First-principles data

With r2SCAN, we obtain for a neutral vacant Cu site (Va_Cu) in TiAgCu4 (F-43m) (24 atoms per supercell, pure elements as reference) a ΔE_f of 1.0 eV.
With SG4, we obtain for the (100) surface of Pd7In (I4/mmm) (9.8 Å film) a density of states within about 0.2 eV of the Fermi energy of 1.352 states/eV per atom.
With HSE06, we obtain for Au replacing Pt (Au_Pt) in CaYPt2 (Fm-3m) (1 out of 16) (remark: doubtful) a ΔE_sub of 0.8 eV.
Calculations on a (101) slab of CaPb (P4/mmm) (11.2 Å slab) with LDA (remark: doubtful: it includes the strain energy of another functional's geometry) yield a surface energy of 0.7 J m⁻².
Calculations on Y2Au2Bi (P4/mbm) with PBEsol yield a bulk modulus K of 87 GPa.
With SOGGA, we obtain for Ge replacing Si (Ge_Si) in La5Si2Sb (Fmmm) (1 out of 8) (remark: doubtful: it includes the strain energy of another functional's geometry) a ΔE_sub of -0.2 eV.
Calculations on a (010) slab of PbSn5Se6 (C2/m) (19.0 Å slab) with HSEsol+SOC (remark: doubtful: the gap is so narrow that the bands may be crossed or inverted) yield a calculated minimum vertical band gap of 0.074 eV.
With LDA, we obtain for ScHf4Rh5 (P4/mmm) a density of states within about 0.2 eV of the Fermi energy of 0.873 states/eV per atom.
Calculations on a neutral S vacancy in CsScS2 (R-3m) (28-atom cell) with PBEsol (remark: doubtful: the moment doesn't fit the electron count, so bands are partly filled on this k-mesh) yield a calculated widest DOS gap near the Fermi level E_F of 1.739 eV and a calculated E_LUMO − E_HOMO of 0.000 eV.
Calculations on CaPb3Ag4Bi4 (Cm) with PBEsol yield an average volume per atom of 27 Å³/atom.
With r2SCAN, we obtain for a neutral Y vacancy (20-fold site) in Y3Fe8Ni (R-3m) (36-atom cell, from the pure elements) a ΔE_f of 3.8 eV.
Calculations on Fe6PdPt3Ni4 (P1) with EAM (force field) yield an average volume per atom of 12 Å³/atom.
Calculations on Cd replacing Sc (Cd_Sc) in a sheet of scandium(III) selenide (1 out of 14) with HSE06 (remark: doubtful) yield a work function φ of 7.1 eV.
With PBEsol, we obtain for Ge replacing Si (Ge_Si) in Ca2Pd3Si (R-3m) (12.5% Ge doping) a density of states within about 0.4 eV of the Fermi energy of 0.371 states/eV per atom.
Calculations on the (11-20) surface of SrLaPt2As2 (P-3m1) (8.6 Å film) with AM05 (remark: doubtful: it includes the strain energy of another functional's geometry) yield a surface energy of 1.2 J m⁻².
Calculations on a (100) slab of GaAl4P2As3 (I-4m2) (7.9 Å slab) with r2SCAN yield a surface energy of 0.9 J m⁻².